DFT results

OH-terminated amorphous HfO2 (6.7 OH nm⁻²), I atom (in I3Si; bonded to Si; one of 3 alike) of reacted SiI4 (split into I3Si (on O) and I (on Hf)), coverage 0.84 per nm² by r2SCAN+rVV10 (remark: one small patch, and a learned potential made the glass; other products may be lower) -> interatomic distance between bonded I and Si atoms 2.45 Å, z coordinate relative to the highest non-hydrogen atom of the slab without adsorbate 0.1 Å